Computed values

* L1₁-ordered PtCu, +2% axial strain in the [0001] direction: DFT-PBE volume 14.2 Å³ per atom
* AlBPSb in R3m: DFT-PBE static permittivity 11.6
* NbCo intermetallic in Pm-3m: DFT-PBEsol bulk modulus 207 GPa
* Hf5NbC2N4 in P-3m1: MACE-MPA-0 (machine-learned potential) lowest optical phonon at the zone centre (negative if imaginary) 66.33 cm⁻¹